Calculated properties

crystal; symmetry; system; theory; result
rhombohedral NaTbSe2; R-3m, #166; -; DFT-r2SCAN; CBM effective mass 0.50 m₀
monoclinic Ag12Zn11In12WSe36; Cm, #8; -; r2SCAN+rVV10; "crystal density 5.72 g/cm3; energy relative to competing phases 74 meV per atom; E_coh per atom 3.22 eV/atom; DOS at E_F 0.07 per eV per atom"
trigonal Pb2Bi2Te5; P-3m1, #164; -; DFT-HSE06; theoretical energy band gap 1.02 eV
rhombohedral Sn7SiO16; R-3, #148; -; r2SCANh; theoretical energy band gap 2.68 eV
monoclinic HgZn2Se3; Cc, #9; -; HSE06 with spin-orbit coupling where it matters, at 300 K; density of states effective mass of holes calculated with the HSE06 hybrid functional 0.73 m₀
trigonal Hf2MoC3; P-3m1, #164; -; DFT-r2SCAN; "crystal density 11.59 g/cm3; energy relative to competing phases 79 meV per atom; E_coh per atom 7.61 eV/atom; DOS at E_F 0.21 per eV per atom"
α-NaFeO2-type SrHfN2; -; without spin polarization; DFT-r2SCAN; ΔE_f -1.60 eV/atom
rhombohedral Ag2Ta4O11; R-3c, #167; -; DFT-r2SCAN; "high-frequency relative permittivity 5.52; lowest Γ-point optical vibrational wavenumber 45 cm-1; highest optical phonon frequency for q → 0 including the nonanalytic term 890 cm-1"